Crystal & Symmetry & System & experimental value & Theory & Remark & Result \\
\hline
GaHfO3 & #162 & - & - & HSE06 & - & calculated band gap Eg 3.8 eV \\
Ni8O7 & #164 & - & - & r²SCAN & - & maximum on-site magnetic moment 1.57 μ_B; μ0M 0.00 T; lowest energy among non-FM spin configurations, referenced to FM -186 meV per magnetic atom \\
Zn2P2S6 & P-1 & - & Zn2P2S6 (monoclinic, C2/m): density = 3.24 g/cm³ (calculated from lattice parameters, X-ray) & HSE06 & - & calculated minimum direct band gap 4.19 eV; ρ_calc 2.66 g/cm3; E_compound − E_competing phases 11 meV/atom \\
AcAl2 & #191 & - & - & PBEsol & - & compression modulus 60 GPa \\
InNb3O8 & #2 & - & - & r²SCAN+rVV10 & - & compression modulus 53 GPa \\
ZnSc5Nb6O24 & P-1 & - & - & r²SCAN & - & E_f -3.1 eV atom⁻¹ \\
As2GeSe4 & #166 & - & - & HSE06+D3 & - & volume 22 A^3/atom \\
Co2FeMnSi6 & #71 & - & - & r²SCAN & - & maximum on-site magnetic moment 1.31 μ_B; μ0M 0.00 T; magnitude of the spin polarization at the Fermi level 0.00 %; lowest energy among non-FM spin configurations, referenced to FM -16 meV per magnetic atom \\
B16BeN16 & #156 & - & - & r²SCAN & - & calculated band gap Eg 2.5 eV \\
AlZr3(112) surface & #139 & - & - & r²SCAN & - & WF 4.1 eV \\
AlTi & #12 & - & AlTi (L1_0, P4/mmm): cohesive energy = 4.51 eV per atom; AlTi (P4/mmm): density = 3.8 g/cm³ (given as specific gravity) & r²SCAN & - & ρ_calc 3.86 g/cm3; E_compound − E_competing phases 21 meV/atom; cohesive energy Ec 4.56 eV atom⁻¹; density of states at the Fermi level 0.63 per eV per atom \\
Li2PbO3 & C2/c & - & - & r²SCAN & no self-trapped carrier was found & self-trapping energy of the electron polaron 0.00 eV \\
MnP-type PdSi & - & - & - & r²SCAN+rVV10 & - & magnetization M 0.0 Bohr magnetons per atom \\
NdO12Ta3Y2(010) surface & #15 & against: SiC & - & band alignment (HSE06, as a correction to r²SCAN) & 4f levels left out & HSE06 electron injection barrier from cubic SiC 1.58 eV; HSE06 hole injection barrier from cubic SiC 1.88 eV; min(CBO, VBO) vs. cubic SiC (HSE06, most stable face) 1.58 eV \\
Cu2O4W & #13 & - & - & r²SCAN & - & magnetization M 0.0 Bohr magnetons per atom \\
CaO9V4 & #85 & - & - & HSE06 & - & magnetization M 0.0 Bohr magnetons per atom \\
O10RhSn2Sr4 & #14 & - & - & r²SCAN & - & E_f -2.3 eV atom⁻¹ \\
K2La2Se3 & R-3m & - & - & rev-vdW-DF2 & - & calculated band gap Eg 0.0 eV \\
Cs2CuLiO28Ta8Y4 & #3 & - & - & HSE06 & - & calculated minimum direct band gap 3.23 eV; calculated band gap including spin-orbit coupling 3.19 eV; ρ_calc 6.83 g/cm3; E_compound − E_competing phases 63 meV/atom \\
K2PbSi3O9 & P63/m & neutral O vacancy & - & r²SCAN & - & change in total supercell magnetisation on introducing a vacancy 0.00 μ_B \\
Sr2Mg2CuAs3 & P63/mmc & (20-23) surface & - & r²SCAN+rVV10 & may be polar & surface energy per unit area 1.0 J/m^2 \\
Bi2CrO8Si & #11 & - & - & r²SCAN & - & volume 14 A^3/atom \\
Ca5O13V3 & #1 & - & - & HSE06 & - & calculated band gap Eg 3.6 eV \\
O4TiZr & #13 & - & - & r²SCAN+rVV10 & - & magnetization M 0.0 Bohr magnetons per atom \\